With r²SCAN, we obtain for the Ca23Hf4SnO32 (0 1 1) surface (Amm2, No. 38) a surface energy of 0.74 J/m².